Simulation summary

Crystal; Case; Functional; Remark; Result
freestanding (001)-oriented monoclinic ZrO2 (P21/c) thin film with a thickness of 6 cation layers; 1 HF(ads) per side per cell, cell area 27 Å²; r²SCAN+rVV10; not checked against measurements; "effective coordination number in cation layer 1 from the surface, averaged over both faces 6.1; effective coordination number in cation layer 2 from the surface, averaged over both faces 6.6; effective coordination number in cation layer 3 from the surface, averaged over both faces 6.7"
substrate-free HfO2 film with a thickness of 12 cation layers, cut parallel to the (001) plane of the polar Pca21 crystal; P ∥ c, 2 H2O(ads) per face and 1 H⁺ transferred (+ face → − face) per 26 Å² cell; r²SCAN+rVV10; not checked against measurements; "effective coordination number (ECN) in cation layer 1, counting from the positively polarised face 6.8; effective coordination number (ECN) in cation layer 2, counting from the positively polarised face 6.8; effective coordination number (ECN) in cation layer 3, counting from the positively polarised face 6.8; effective coordination number (ECN) in cation layer 4, counting from the positively polarised face 6.8; effective coordination number (ECN) in cation layer 5, counting from the positively polarised face 6.8; effective coordination number (ECN) in cation layer 6, counting from the positively polarised face 6.8"